Computed values

| Crystal | Symmetry | System | Method | Remark | Result | lab value |
|---|---|---|---|---|---|---|
| strontium stannate | No. 74 | - | r2SCAN0 | - | calculated largest gap near EF 4.967 eV; calculated highest occupied to lowest unoccupied eigenvalue gap 4.967 eV | SrSnO3 (perovskite, Pnma): optical gap = 4.06 eV |
| SrZnF4 | I41/a | (001) surface, 11.6 Å film | LDA | - | IP 8.33 eV | - |
| ordered TlO3Br0.5Cl0.5 | No. 160 | - | GGA-PBEsol | - | mean atomic volume 17.4 Å^3/atom | - |
| ordered Hf2Zr1.5Ti1.5Cu | No. 166 | - | GGA-PBEsol | - | density of states within about 0.4 eV of the Fermi energy 1.342 states/eV per atom | - |
| Ti4SiBi2(101) surface | No. 140 | 6.6 Å thick | HSEsol | doubtful: it includes the strain energy of another functional's geometry | γ_surf 1.59 J m⁻² | - |
| Zn2Rh4Sr3 | - | film, in (001) orientation,, thickness t ≈ 8 Å (ordered-cell indices), Pt substitution at the outermost Rh sites | HSE | - | vacuum work function 2.86 eV | - |
| SnTiScN(11-20) surface | No. 186 | 7.9 Å thick | GGA-PBEsol | - | vacuum work function 3.44 eV | - |
| AlRu3Ta2 | No. 123 | - | r²SCAN | - | density of states within about 0.2 eV of the Fermi energy 0.761 states/eV per atom | - |
| CuIrO4 | No. 109 | neutral Cu-on-Ir antisite, simulation box of 24 atoms | v2-sregTM | - | density of states within about 0.4 eV of the Fermi energy 0.664 states/eV per atom | - |
| CuNi2 | No. 141 | - | r2SCAN+rVV10 | doubtful: it includes the strain energy of another functional's geometry | heat of formation 0.06 eV atom⁻¹ | - |
| Al2Cu2Ca(100) surface | No. 129 | 8.3 Å thick | AM05 | doubtful | density of states within about 0.2 eV of the Fermi energy 0.534 states/eV per atom | - |
| Cs2TeCl4Br2(100) surface | No. 139 | 3.8 Å thick | v2-sregTM | - | calculated Eg^dir 2.984 eV | - |
| ReMo2TaSe8 | No. 25 | Sb substitutional on Mo (site 2 of 2), 1-in-4 replacement | PBEsol+DMFT | - | maximum long-time d-shell magnetic moment in the paramagnetic phase 0.185 Bohr magnetons; largest instantaneous d-shell magnetic moment 1.780 Bohr magnetons | - |
| BiLuO3 | No. 62 | - | MS-PBEl | - | calculated largest gap near EF 3.035 eV; calculated highest occupied to lowest unoccupied eigenvalue gap 3.035 eV | - |
| Al3Cu2 | No. 164 | Li substitutional on Cu, 1-in-12 replacement | r²SCAN | - | density of states within about 0.4 eV of the Fermi energy 0.245 states/eV per atom | - |
| LaSrAsS(11-20) surface | No. 160 | 8.6 Å thick | HSE | - | γ_surf 0.91 J m⁻² | - |
| Ga4InBP6 | No. 8 | - | GGA-PBEsol | - | electron effective mass m* 0.25 mₑ | - |
| Au6NiPd(100) surface | No. 139 | 10.1 Å thick | r²SCAN | doubtful | density of states within about 0.2 eV of the Fermi energy 0.599 states/eV per atom | - |
| Hf2CN4 | No. 164 | - | GGA-PBEsol | - | compression modulus 177 GPa | - |
| Y2MgBaO5(100) surface | No. 71 | 3.8 Å thick | HSE | - | IP 5.08 eV | - |
| SnTaO3 | C2 | (100) surface, 10.3 Å film | MACE-MPA-0 (machine-learned potential) | - | γ_surf 0.53 J m⁻² | - |
| RhSr2(110) surface | No. 225 | 10.2 Å thick | r²SCAN | - | vacuum work function 2.80 eV | - |
| Ti2WSi2C5 | No. 160 | - | PET-OMat-S (machine-learned potential) | - | compression modulus 183 GPa | - |
| YCuBi2 | P4/nmm | (101) surface, 8.1 Å film | HSE | - | vacuum work function 4.05 eV | - |